First-principles data

Crystal & System & Functional & Remark & Result \\
\hline
zinc blende Si$_{0.5}$Ge$_{0.5}$ & interstitial Mn, chemically ordered alloy, total spin moment of 5 μ_B in the +2 charge state and 4 μ_B in the +1 charge state & r²SCAN & the carrier changes its orbital on the way; from an extrapolated curve; such barriers missed their lab check, and real ones can be far lower & classical capture barrier from the configuration-coordinate curves (electron capture at charge +2) 1.29 eV \\
aqueous-phase conversion of [TeO(HO$_2$)$_2$(OH)$_3$]⁻ to [TeO(HO$_2$)$_3$(OH)$_2$]⁻ by H$_2$O$_2$ with release of H$_2$O & ligand, in any protonation state: peroxide & ωB97M-V/C-PCM//B3LYP-D4 with no outer waters & not checked against measurements, and ωB97M-V/SMD's mean absolute error on binding constants is 8.1 log units & log10 of the equilibrium constant at 25 °C -3.1 \\
amorphous phase of In-Ga-Zn-O with 3:1:2 cation stoichiometry & In atom (bonded to 6 O; 2.75 Å from the defect) at interstitial H (charge +1; as a hydroxyl; nearest metals In at 2.4 Å, In at 2.6 Å, In at 2.8 Å, In at 2.9 Å and In at 3.4 Å) & HSE06 on r2SCAN geometries & such values missed their lab check, which had only other elements; a learned potential made the glass & quadrupole coupling C_Q of ¹¹⁵In -305 MHz \\
single platinum atom on free-standing graphene with a triple vacancy & - & rev-vdW-DF2 on r2SCAN+rVV10 geometries & the same calculation in r2SCAN+rVV10 missed its lab check & binding energy (at its deepest site, against the free atom, positive if bound) 8.42 eV; energy relative to an adatom on the pristine sheet (at its deepest site) -6.57 eV \\